First-principles data

crystal; space group; theory; remark; energy of mixing ΔE_mix (reference states: Fe2O3 and Ga2O3, both in space group R-3c) [meV/atom]
LiNbO3-type GaFeO3; R3c; PBEsol; "not the ground state; doubtful: the cell and its end members may not have kept one structure"; 124.7